| compound | symmetry | case | theory | remark | result |
|---|---|---|---|---|---|
| gas-phase reaction ZnMe(CH2SiMe3) → ZnMe + CH2SiMe3 | - | - | a collision-limit estimate on PBE0-D3(BJ) | not checked against measurements | log10 of an upper bound on the high-pressure rate constant in s⁻¹ at 200 °C -14.2; log10 of an upper bound on the high-pressure rate constant in s⁻¹ at 300 °C -8.4; log10 of an upper bound on the high-pressure rate constant in s⁻¹ at 400 °C -4.3 |
| paratellurite (tellurium(IV) oxide) | - | chromium on the tellurium site (CrTe) | HSE06 hybrid DFT | this method missed its lab check on levels | 0–0 transition energy for hole capture starting from charge state -2 2.86 eV; Franck-Condon shift dFC for capture of a hole by a center of charge -2 1.36 eV; average phonon energy for hole capture in charge state -2 57 meV; HR factor S, lower limit (h⁺ capture, charge state -2) 23.7; classical activation energy for non-radiative capture of a hole by the defect with charge -2 0.42 eV; emission peak energy for radiative hole capture in charge state -2 1.51 eV |
| amorphous InGaZnO_x (In/Ga/Zn molar ratio 3/1/1) | - | Ga atom (bonded to 5 O; 3.81 Å from the defect) at an O vacancy holding one H (charge -1; as H on metal; the missing O was bonded to 2 In and 2 Zn; nearest metals Ga at 1.6 Å, In at 1.6 Å, Zn at 2.1 Å, Ga at 3.2 Å and Zn at 3.4 Å) | r2SCAN meta-GGA | such values missed their lab check; a learned potential made the glass; it may ionize in a larger cell; metals trap two of the electrons, and in HSE06 such forms are almost never as stable as charge +1 | nuclear quadrupole coupling constant C_Q of ⁷¹Ga 13.0 MHz; EFG tensor asymmetry 0.49 |
| SiGe (F-43m) with P replacing 0.926% of the Si atoms (2.2×10²⁰ cm⁻³) | - | ordered alloy, periodic dopants in charge state q = 0, undoped lattice parameters from r2SCAN, w/o SOC | TASK on r2SCAN geometries | not checked against measurements | band velocity at the Fermi surface normalized to the undoped band's (corrected for the dopant array's band folding) 0.95; Bloch spectral weight of the unfolded band at the Fermi level EF 86 %; fraction of the band's weight on phosphorus at the Fermi surface 3.3 %; projected weight of the undoped band on the atom to be replaced, at the Fermi surface 0.4 % |
| additional aluminum atom in an amorphous Si-rich SiN:H matrix with 13 atomic percent hydrogen | - | q = +1 e, averaged over the simulation cells | r2SCAN+rVV10 on r2SCAN geometries | not checked against measurements; the glass is a bond-switching model | migration barrier over 10 Å from the lowest-energy site 3.41 eV |
| hydrogen-terminated silicon (100)-(2×1) with one hydrogen atom at each end of every dimer | - | band of the C-H stretch of CH bonded to two C and Hf (5 modes per cell) at the reacting site after the step Si-H* + HfCp(NMe2)3 → Si-Hf(C5H5)(NMe2)2* + HNMe2, cell area 1.2 nm² | rev-vdW-DF2 | the product may have lower forms | mean internuclear distance r of the bonds taking part in the stretch 1.089 angstrom |
| HCHO/Ru(0001) | - | - | detailed balance with unit sticking on rev-vdW-DF2 | this method missed its lab check on binding energies | common logarithm of the desorption rate coefficient k_des in s⁻¹ at 200 °C 3.1; common logarithm of the desorption rate coefficient k_des in s⁻¹ at 300 °C 5.5; common logarithm of the desorption rate coefficient k_des in s⁻¹ at 400 °C 7.2 |
| gas-phase ion-pair formation e⁻ + AlH2(iPr) → AlH(iPr)⁺ + H⁻ + e⁻ | - | - | B2GP-PLYP-D3(BJ)//ωB97X-D3(BJ) | not checked against measurements | thermodynamic threshold energy at 0 K 9.36 eV |
| wurtzite gallium(III) nitride | - | nitrogen interstitial (N_i), charge -1, Cs symmetry, local vibrational mode: the highest of 5, mainly a stretch of N-N | r2SCAN meta-GGA | - | Δω_harm (¹⁴N → ¹⁵N at the defect N) -15.5 cm-1; ¹⁴N → ¹⁵N isotope shift of the harmonic frequency for an N atom 1.45 Å from the defect N atom -19.3 cm-1 |
| ruthenium monoaluminide | Pm-3m | atomic site-swapping disorder, degree of long-range order η = 0.00, 1 for perfect order, 0 for a random alloy | DFT (PBEsol) | a cell changed shape, which a film might not allow | rms displacement u_rms of atoms from their lattice sites 0.41 angstrom; largest principal strain against the perfect crystal at equal volume (in any cell, uncertain by up to 2 points) 10.6 % |
| rearranged hydroxyl-terminated (OH) hexagonal La2O3(0001) slab in which F atoms replace 2.5 OH groups per nm² | - | 1.20 nm² surface cell | r2SCAN+rVV10 | from a provisional projection | initial mean ICOHP of intact La–O backbonds, surface La later bonded to 1 added F -2.89 eV; ⟨ICOHP⟩ of intact La–O backbonds, after modification, surface La with 1 added F -3.04 eV |
| amorphous Ta2O5 with 4.7 OH per nm² | - | bis(dimethylamino)dimethylsilane adsorbed, 1.27 nm² cell, gas at 10 Pa | transition-state theory on rev-vdW-DF2//r2SCAN+rVV10 | not checked against measurements; one patch of a glass that a learned potential made; the slab has a lower form | log₁₀ of the equilibrium fractional surface coverage of the undissociated molecule at 250 °C, reactions excluded -4.7 |
| non-crystalline In-Ga oxide with In and Ga in a 1:5 molar ratio | - | - | r2SCAN meta-GGA | a learned potential made the glass; not checked against measurements | mean conduction-band effective mass 0.272 m_0 |
| EtOH adsorbed on bare InP(110) | - | adsorbed as the whole molecule, 0.68 per square nanometre | rev-vdW-DF2//r2SCAN+rVV10 | the same calculation in r2SCAN+rVV10 missed its lab check | electronic adsorption energy ΔE_ads, exothermic negative -0.92 eV |
| O vacancy in amorphous Al2O3 stack with W(110) electrodes | - | within the amorphous Al2O3 layer, d = 5.8 Å from the electrode's outermost plane, interface 1, 4 Al neighbours, 8.8×10¹³ cm^-2 | HSE06 hybrid DFT | one site in one model; not checked against measurements | E_f(EF,electrode) relative to molecular O2 6.50 eV; energy to transfer this site's O into an inner interstitial site of the electrode (negative if energetically favourable) 7.21 eV |
| freestanding HfO2 membrane with (001) faces and 8 cation layers, derived from the tetragonal P42/nmc polymorph | - | lattice allowed to relax in the film plane, areas evaluated as cut, nothing adsorbed, axes of the 3.6 × 3.6 × 5.2 Å cell | HSE06 on r2SCAN+rVV10 geometries | not checked against measurements; the film left that phase as it relaxed, and what it became depends on the search; the k-mesh can miss a band edge | ionization energy averaged over both surfaces 9.21 eV; EA (average of both surfaces) 3.40 eV; theoretical band-gap energy (counting any surface states) 5.8 eV |